DFT results

compound & space group & system & method & result \\
\hline
Fe2CoNi & P4/mmm & (110) surface, 8.2 Å film & PBE & mean distance to the nearest neighbour 2.414 Å; distance between the film's outermost nuclei 6.393 Å; shortest distance between two atoms 2.390 Å \\
InAl4P3As2 & R3m, no. 160 & (11-20) surface plane, 6.0 Å thick film & PET-OMat-S (machine-learned potential) & surface energy 0.8 J/m2 \\
PdIn & P4/mmm & neutral In vacancy, under +1% of biaxial strain in the (001) plane, 32-atom cell, In-rich & PBE & formation energy 1.2 eV \\
VSeTe & P-3m1, no. 164 & 2D form, 3L & rev-vdW-DF2 & density of states at the Fermi level 0.232 states/eV per atom; spin polarisation near the Fermi level -28.52 %; largest spin moment on one atom 0.893 μB \\